Computed values

Calculations on neutral Pb on the Fe site (site 2 of 2) in triclinic PbFe2P4O14 (space group P-1, #2) (42-atom cell) with hybrid DFT (HSE06) (remark: not the ground state) yield a mean outward shift of the defect site's first shell of neighbours of 0.260 Å and a largest shift of a host atom of 0.309 Å.

Calculations on neutral Ga on the Mn site in cubic TaMn4Ga (space group F-43m, #216) (24-atom cell) with DFT (r2SCAN) (remark: doubtful) yield a mean outward shift of the defect site's first shell of neighbours of 0.041 Å and a largest shift of a host atom of 0.056 Å.

With DFT (r2SCAN), we obtain for neutral Te on the Hg site (next to 2 S and 2 Te) in monoclinic Hg3STe2 (space group Cm, #8) (36-atom cell) a mean outward shift of the defect site's first shell of neighbours of 0.072 Å and a largest shift of a host atom of 0.458 Å.

With DFT (r2SCAN), we obtain for a neutral As-site vacancy (site 3 of 3) in monoclinic Y6PAs5 (space group C2/m, #12) (36-atom cell) a mean outward shift of the defect site's first shell of neighbours of 0.053 Å and a largest shift of a host atom of 0.057 Å.